crystal & space group & case & lab value & functional & remark & average electron effective mass [m_e] \\
\hline
Ne & Im-3m, No. 229 & at a pressure of 2 GPa & Ne (solid, Fm-3m) at ambient pressure: electron mass 0.5 m_e (from Wannier series of CH3I impurity, impurity exciton spectra) & LDA+SOC & - & 0.73 \\
RbBe4P3 & R-3m & - & - & r2SCAN & - & 0.34 \\
YBr3 & Pmmn, No. 59 & - & - & PBEsol & - & 0.82 \\
Ba3AsClBr2 & P4/mmm, No. 123 & - & - & TM & - & 0.39 \\
C6H2F4O2 & P2_1/c, No. 14 & - & - & PBEsol+D3(BJ) & - & 0.63 \\
SnGeSi4N8 & Pm, No. 6 & - & - & GFN1-xTB (tight binding) & - & 1.52 \\
Sr2LuBiO6 & C2/m, No. 12 & biaxial ε_∥ = +1.6%, (010) plane & - & PBEsol & doubtful & 0.48 \\
GaAl4AsSb4 & Imm2, No. 44 & at a pressure of 4 GPa & - & revTPSS & - & 0.16 \\
AgSbS2 & Pnma, No. 62 & biaxial ε_∥ = +0.5%, (010) plane & - & r2SCAN & - & 0.36 \\
C4H8N10O8 & P-1, No. 2 & biaxial ε_∥ = -1.6%, (010) plane & - & HSE06+D3(BJ) & doubtful & 4.12 \\
Pb3SnMgTe5 & R3m & -1% uniaxial strain along [11-20] & - & r2SCAN & - & 0.16 \\
MgAlInSnO6 & R3, No. 146 & - & - & PBEsol & - & 0.26 \\
C16H12O2 & P2_1/c, No. 14 & - & - & LDA & doubtful & 5.30 \\
C6H2Cl4 & P2_1/c, No. 14 & - & - & LDA & - & 2.04 \\
MgVO3 & Cmcm, No. 63 & biaxial ε_∥ = -2%, (010) plane & - & PBEsol & doubtful & 2.27 \\
AgLiCdSiS4 & I-4, No. 82 & - & - & BLYP & - & 0.25 \\
Zr3TeSeS4 & - & freestanding sheet & - & PBEsol & doubtful & 0.40 \\
Be2HgZn2Se5 & R3m, No. 160 & -0.75% uniaxial strain parallel to [11-20] & - & PBEsol & - & 0.11 \\
Ag3TlTiS4 & P-43m & - & - & r2SCAN & - & 1.28 \\
Na2LiSbTe4 & I-4 & - & - & r2SCAN & doubtful: it relaxed to a cell whose proportions differ from the given one's by over 8% & 0.84 \\
powellite (CaMoO4) & - & - & - & rMS-RPBEl & - & 2.63 \\
HfTiFe3P2 & R3m, No. 160 & - & - & LDA & doubtful & 2.16 \\
Sr2Y2O5 & P4/mmm, No. 123 & - & - & v2-sregTM & - & 0.39 \\
TiMnIrSn & F-43m & - & - & r2SCAN & - & 0.70 \\
PbTaNO2 & P4/mmm, No. 123 & - & - & LDA (VWN) & doubtful & 0.45 \\
C6H9N5Pd & P-1, No. 2 & at a pressure of 8 GPa & - & rVV10 & doubtful & 3.79 \\
Y2ZnPtO6 & C2/m, No. 12 & - & - & TASK & doubtful & 1.89 \\
SrSnS3 & Cmcm & - & - & r2SCAN & - & 0.18 \\
GdAgOSe & P4/nmm, No. 129 & - & - & HLE17 & doubtful & 7.51 \\
CBrN & R3m & - & - & r²SCAN+D3(BJ)+SOC & doubtful & 1.12 \\
PbCdF4 & P4/mmm & - & - & r2SCAN & - & 0.48 \\
skippenite (Bi2Se2Te) & R-3m & +3.6% uniaxial strain along [0001], other dimensions held & - & rev-vdW-DF2 & - & 0.12 \\